Crystal, Case, Functional, Remark, "Smallest Y bond length, lower-energy domain [Å]", "QB(Y), lower-energy domain [e]"
Y_Hf + V_O complex at the (100)-plane 180° domain wall in Pca2₁ orthorhombic HfO2, "DW with inverted tetragonal pattern and registered polar layers, defect charge +1, at (0, 0, 0) and (-0.25, -0.25, -0.25) in non-polar parent-cell coordinates, 3c-O site, wall area per defect 51 Å²", r²SCAN+rVV10, the defect changes its form as the wall passes, 2.23, 2.26